At the GGA-PBEsol level, a Sb dopant on a Te site (site 1 of 3) in Hg6SSe2Te3 in No. 1 (1 in 9) shows a substitution energy of 0.83 eV.

At the optB88-vdW level, a Br dopant on a Se site in SnHfS3Se in No. 2 (1 in 4) shows a substitution energy of -0.27 eV.

According to r²SCAN+rVV10, a Bi dopant on a Cd site in Zn4CdO5 in No. 119 (1 in 5) has a substitution energy of 1.43 eV.

According to r²SCAN, an As dopant on a Sn site in SnGa5Ba5 in No. 187 (1 in 4) has a substitution energy of -0.95 eV.

At the r²SCAN level, a P dopant on an O site (3-fold site) in fergusonite lutetium niobate (1 in 16) shows a substitution energy of 7.90 eV.

According to GGA-PBEsol, Pd substituting for Sb in Cu3SbSe4 in I-42m (1 in 4) has a substitution energy of 0.29 eV.

According to r²SCAN, Pt substituting for Pd in Ca2Pd2Cu in C2/m (1 in 12) has a substitution energy of -0.64 eV.

At the r²SCAN+D3(BJ) level, a P dopant on a Sb site (site 3 of 3) in Ga2In2AsSb3 in No. 6 (1 in 12) (remark: doubtful: it includes the strain energy of another functional's geometry) shows a substitution energy of -0.39 eV.